PBE predicts that C4 Si3 Ta1 (Cm, no. 8) (+0.5% biaxial strain in the (100) plane) has a volume of 10.9 Å³ per atom.
PBEsol gives Cd3SSeTe (P3m1) a volume of 23.0 Å³ per atom.